First-principles data

According to DFT-LDA, monoclinic AlGaIn2N4 (space group Pm) has a hole effective mass (harmonic mean over directions) of 0.300 mₑ. At the DFT (PBEsol) level, fergusonite NbO4Y (space group C2/c) (uniaxial strain ε = +1.5% along [001]) shows a hole effective mass (harmonic mean over directions) of 1.738 mₑ, an E_strained − E_unstrained of 1.852 meV per atom and a uniaxial stress σ (positive in tension) of 3.258 GPa. According to DFT (PBEsol), rhombohedral Ga3N7Sc3Y (space group R3m) (with the lattice vectors of YSc3In3N7) has a hole effective mass (harmonic mean over directions) of 0.579 mₑ. According to GLLB-SC, monoclinic Al4AsP3 (space group Cm) (uniaxial strain ε = -3.6% along [010]) has a hole effective mass (harmonic mean over directions) of 0.362 mₑ. According to r²SCAN+D3(BJ), rhombohedral Al2GaInSe6 (space group R3) has a hole effective mass (harmonic mean over directions) of 0.511 mₑ. According to DFT (PBE), monoclinic Ge2STe (space group Cm) (uniaxial strain ε = +1.2% along [100]) (remark: doubtful) has a hole effective mass (harmonic mean over directions) of 0.281 mₑ. According to PBE+D3(BJ), trigonal Ga6In2S3Se5 (space group P3m1) (uniaxial strain ε = +0.8% along [11-20]) has a hole effective mass (harmonic mean over directions) of 0.250 mₑ, an E_strained − E_unstrained of 0.340 meV per atom and a uniaxial stress σ (positive in tension) of 0.627 GPa. At the AM05 level, rhombohedral HfO6SnZn2 (space group R3) (remark: doubtful) shows a hole effective mass (harmonic mean over directions) of 3.958 mₑ. According to PBE+D3(BJ), rhombohedral Mg5S4Te (space group R3m) has a hole effective mass (harmonic mean over directions) of 0.449 mₑ. At the MS2 level, YScGaN3 (space group Imm2) shows a hole effective mass (harmonic mean over directions) of 0.468 mₑ. According to DFT (PBE), rhombohedral C6Si5Sn (space group R3) has a hole effective mass (harmonic mean over directions) of 0.641 mₑ. According to r²SCAN+D3(BJ), trigonal MoSSe (space group P-3m1) (+1.6% biaxial strain in (0001), no Poisson relaxation) has a hole effective mass (harmonic mean over directions) of 0.780 mₑ, an E_strained − E_unstrained of 7.342 meV per atom and a mean in-plane stress (negative in compression) of 3.940 GPa. According to MS2, rhombohedral Ga3InP4 (space group R3m) ((0001)-plane biaxial strain: -3%) has a hole effective mass (harmonic mean over directions) of 0.309 mₑ. According to PW91, GeSiO4 (space group I-4) (remark: doubtful) has a hole effective mass (harmonic mean over directions) of 5.825 mₑ. According to DFT (PBEsol), cubic CdF8Sr3 (space group Pm-3m) has a hole effective mass (harmonic mean over directions) of 3.800 mₑ. According to WC, trigonal CsCu3S2 (space group P-3m1) (uniaxial strain ε = -1.5% along [1-100]) has a hole effective mass (harmonic mean over directions) of 0.708 mₑ. According to DFT (PBEsol), monoclinic GeIn2O7Si (space group Cm) ((001)-plane biaxial strain: -1.5%) has a hole effective mass (harmonic mean over directions) of 1.944 mₑ, an E_strained − E_unstrained of 2.961 meV per atom and a mean in-plane stress (negative in compression) of -2.358 GPa. At the r2SCAN meta-GGA level, orthorhombic BiBrSe (space group Pnma) shows a hole effective mass (harmonic mean over directions) of 0.614 mₑ. At the DFT-LDA level, α-BrNTi (space group Pmmn) (remark: doubtful) shows a hole effective mass (harmonic mean over directions) of 0.236 mₑ. According to DFT (PBE), a nanosheet of MoSe4W (-0.8% equibiaxial in-plane strain) has a hole effective mass (harmonic mean over directions) of 0.548 mₑ, an E_strained − E_unstrained of 2.024 meV per atom and an avg. in-plane σ2D (tension > 0) of -1.139 N/m. At the r²SCAN+rVV10 level, SrPbTi2O6 (space group P4/mmm) (remark: doubtful) shows a hole effective mass (harmonic mean over directions) of 1.398 mₑ. According to DFT (PBEsol), hexagonal CSn (space group P6_3mc) (+1.5% shear, axes [1-100] and [11-20]) has a hole effective mass (harmonic mean over directions) of 0.203 mₑ, an E_strained − E_unstrained of 0.985 meV per atom and a tangential stress of 1.317 GPa. At the r²SCAN+rVV10 level, W2SeTe3 (space group P-3m1) (P-3m1 order with 20% unlike pairs) shows a hole effective mass (harmonic mean over directions) of 0.637 mₑ and a relative energy vs. the P3m1 ordering with 20% heteroatomic pairs of 1.131 meV per atom.